crystal, symmetry, system, method, result
Zn4P6ON12, I-43m, calculated at 600 K, DFT (r2SCAN), 50% quantile of the κL-weighted phonon frequency distribution 70 cm-1; 90% quantile of the κL-weighted phonon frequency distribution 199 cm-1
Ba2CdB6O12, R-3, calculated at 300 K, DFT (r2SCAN), 50% quantile of the κL-weighted phonon frequency distribution 53 cm-1; 90% quantile of the κL-weighted phonon frequency distribution 109 cm-1
CsV(SO4)2, P-3, calculated at 600 K, r²SCAN+U, 50% quantile of the κL-weighted phonon frequency distribution 89 cm-1; 90% quantile of the κL-weighted phonon frequency distribution 1073 cm-1
La2MgMnO6, R-3, calculated at 600 K, r²SCAN+U, 50% quantile of the κL-weighted phonon frequency distribution 107 cm-1; 90% quantile of the κL-weighted phonon frequency distribution 440 cm-1
Na3Gd(CO3)3, Ama2, calculated at 300 K, DFT (r2SCAN), 90% quantile of the κL-weighted phonon frequency distribution 141 cm-1
TiSnO4, I4_1md, calculated at 300 K, DFT (r2SCAN), 50% quantile of the κL-weighted phonon frequency distribution 84 cm-1; 90% quantile of the κL-weighted phonon frequency distribution 262 cm-1
BaGa2SiO6, C2/c, at 300 K, DFT (r2SCAN), 50% quantile of the κL-weighted phonon frequency distribution 89 cm-1; 90% quantile of the κL-weighted phonon frequency distribution 276 cm-1